Computed values

crystal; system; functional; remark; VBM depth below vacuum [eV]
Br1 Cl1 Ni1; two-dimensional structure; PBEsol; doubtful; 5.74
bismuth(III) sulfide; two-dimensional structure, isotropic in-plane strain of +2%; r2SCAN; -; 6.17
platinum diselenide; two-dimensional structure, in-plane uniaxial ε = +0.5%, ⊥ shortest lattice translation; LAK; -; 6.01
Cd1 Ge1 I6; two-dimensional structure, isotropic in-plane strain of +0.8%; PBE+rVV10L; -; 6.09
cadmium(II) iodide; two-dimensional structure; PBE; -; 6.41
Mo1 S4 W1; two-dimensional structure; r2SCAN; -; 6.02
molybdenum(VI) oxide; two-dimensional structure, isotropic in-plane strain of -0.8%; revPBE; -; 8.38
Sn2ZrPtS4Se4; sheet; LAK; -; 6.34
ZrSe2; sheet; PBE; -; 5.62
chromium oxybromide; two-dimensional structure, using the CrOCl cell parameters; HSE06; -; 6.91
WSSe; sheet; HSE06; doubtful; 6.17
Br1 Re3 Se2 Te2; two-dimensional structure, isotropic in-plane strain of +1%; PBEsol; -; 5.98
germanium monotelluride; two-dimensional structure, isotropic in-plane strain of -0.5%; r2SCAN; -; 4.25
Ge1 S2 Se2 Sn1; two-dimensional structure; LDA; -; 6.16
Hf3 Se8 Zr1; two-dimensional structure, +1.5% uniaxial strain along the shortest lattice vector; PBEsol; -; 5.57
Br1 O3; two-dimensional structure; PBE; -; 8.12
stannous oxide; two-dimensional structure, isotropic in-plane strain of +1%; PBEsol; -; 5.45
germanium monoselenide; two-dimensional structure, isotropic in-plane strain of +1.5%; PBE; -; 4.72
Mo1 S4 Se2 W2; two-dimensional structure, isotropic in-plane strain of +3%; HSE03; doubtful; 6.04
S1 Se5 Sn3; two-dimensional structure; revTPSS; doubtful; 6.28
Ge2 In1 S5 Sb1; two-dimensional structure; PBEsol; doubtful; 5.57
SnSSe; sheet, +2% biaxial strain in its plane; PBEsol; doubtful; 6.52
Bi2Sb4Te9; sheet, -2% biaxial strain in its plane; PBE; -; 4.98
Ga3 S2 Te1; two-dimensional structure, in-plane uniaxial ε = +0.75%, ⊥ shortest lattice translation; PBE; -; 5.65
Bi1 S6 Sb2 Sc1; two-dimensional structure; HSE06; doubtful; 6.59
S6 Sn1 Ti1 Zr1; two-dimensional structure; r2SCAN; -; 6.77
Mo2 S1 Se3; two-dimensional structure, isotropic in-plane strain of -0.75%; PBE0@PBE; doubtful; 6.13
Bi1 Ge1 Sb1 Te4; two-dimensional structure, +3% uniaxial strain along the shortest lattice vector; r2SCAN; doubtful; 4.75
S1 Se1 Zr1; two-dimensional structure; PBEsol; -; 5.78
Br4 Hg1 Pb1; two-dimensional structure, using the CdHgBr4 cell parameters; PBEsol; -; 6.50
Se1 Te1 W1; two-dimensional structure; RPBE; -; 4.73
gallium(II) sulfide; two-dimensional structure; r2SCAN+D3(BJ); -; 6.52